DFT results

According to DFT (PBEsol), intermetallic Zr₂TaRh (No. 123) (using the Ti₂TaRh cell parameters) has a resistivity times mean free path, ρλ (in the basal plane) of 6.738 10⁻¹⁶ Ω m² and a resistivity times mean free path, ρλ (along c) of 10.13 10⁻¹⁶ Ω m². At the DFT (r2SCAN) level, intermetallic HfIr₂Zn (No. 123) shows a resistivity times mean free path, ρλ (in the basal plane) of 28.62 10⁻¹⁶ Ω m² and a resistivity times mean free path, ρλ (along c) of 19.87 10⁻¹⁶ Ω m². At the DFT (PBEsol) level, intermetallic Ru₂Cu (No. 139) shows a resistivity times mean free path, ρλ (in the basal plane) of 5.501 10⁻¹⁶ Ω m² and a resistivity times mean free path, ρλ (along c) of 11.88 10⁻¹⁶ Ω m². According to DFT (r2SCAN), intermetallic Y₂ZnAl (No. 123) has a resistivity times mean free path, ρλ (in the basal plane) of 18.09 10⁻¹⁶ Ω m² and a resistivity times mean free path, ρλ (along c) of 23.65 10⁻¹⁶ Ω m². According to DFT (r2SCAN), intermetallic TaPt₃ (No. 123) has a resistivity times mean free path, ρλ (in the basal plane) of 5.205 10⁻¹⁶ Ω m² and a resistivity times mean free path, ρλ (along c) of 14.78 10⁻¹⁶ Ω m². At the DFT (PBEsol) level, intermetallic TiRuCuSn (No. 119) (using the TiRuIrSn cell parameters) shows a resistivity times mean free path, ρλ (in the basal plane) of 12.01 10⁻¹⁶ Ω m² and a resistivity times mean free path, ρλ (along c) of 17.35 10⁻¹⁶ Ω m². According to DFT-LDA, intermetallic HfZnAl₂ (No. 123) has a resistivity times mean free path, ρλ (in the basal plane) of 14.34 10⁻¹⁶ Ω m² and a resistivity times mean free path, ρλ (along c) of 12.84 10⁻¹⁶ Ω m². At the DFT (r2SCAN) level, Ag2CuIn (I4/mmm) (on the lattice of Pd2CuIn) shows a resistivity times mean free path, ρλ (in the basal plane) of 8.412 10⁻¹⁶ Ω m² and a resistivity times mean free path, ρλ (along c) of 8.022 10⁻¹⁶ Ω m². At the OFR2 level, aluminium (No. 225) ([111] axis strained uniaxially by -1.2%) shows a resistivity times mean free path, ρλ (in the basal plane) of 4.968 10⁻¹⁶ Ω m², a resistivity times mean free path, ρλ (along c) of 5.353 10⁻¹⁶ Ω m², an energy relative to the unstrained cell of 1.071 meV/atom and a uniaxial stress, positive in tension of -1.436 GPa. According to DFT (r2SCAN), Pt3Zn (P4/mmm) has a resistivity times mean free path, ρλ (in the basal plane) of 6.063 10⁻¹⁶ Ω m² and a resistivity times mean free path, ρλ (along c) of 12.62 10⁻¹⁶ Ω m². At the DFT (PBEsol) level, lanthanum gold palladium germanide (LaAuPdGe₂) (No. 119) shows a resistivity times mean free path, ρλ (in the basal plane) of 16.78 10⁻¹⁶ Ω m², a resistivity times mean free path, ρλ (along c) of 9.595 10⁻¹⁶ Ω m², a Poisson's ratio (Hill average) of 0.331, a longitudinal speed of sound in a polycrystal of 4.120 km/s, a transverse speed of sound in a polycrystal of 2.070 km/s and an elastic Debye temperature of 256.3 K. At the DFT (r2SCAN) level, B11 TiAu shows a resistivity times mean free path, ρλ (in the basal plane) of 11.24 10⁻¹⁶ Ω m² and a resistivity times mean free path, ρλ (along c) of 27.02 10⁻¹⁶ Ω m². At the AM05 level, intermetallic TiCoAl (No. 107) ([001] axis strained uniaxially by -1.5%) shows a resistivity times mean free path, ρλ (in the basal plane) of 11.13 10⁻¹⁶ Ω m², a resistivity times mean free path, ρλ (along c) of 13.06 10⁻¹⁶ Ω m², an energy relative to the unstrained cell of 1.163 meV/atom and a uniaxial stress, positive in tension of -1.480 GPa. According to DFT (PBEsol), lanthanum nickel gallium carbide (La₂NiGaC) (No. 123) has a resistivity times mean free path, ρλ (in the basal plane) of 21.41 10⁻¹⁶ Ω m², a resistivity times mean free path, ρλ (along c) of 9.919 10⁻¹⁶ Ω m², a Poisson's ratio (Hill average) of 0.315, a longitudinal speed of sound in a polycrystal of 4.537 km/s, a transverse speed of sound in a polycrystal of 2.356 km/s and an elastic Debye temperature of 286.6 K. According to DFT (r2SCAN), intermetallic Pt₂Rh (No. 164) has a resistivity times mean free path, ρλ (in the basal plane) of 3.640 10⁻¹⁶ Ω m² and a resistivity times mean free path, ρλ (along c) of 3.944 10⁻¹⁶ Ω m². According to DFT (r2SCAN), CaAg2Ge (R-3m) has a resistivity times mean free path, ρλ (in the basal plane) of 17.96 10⁻¹⁶ Ω m² and a resistivity times mean free path, ρλ (along c) of 42.77 10⁻¹⁶ Ω m².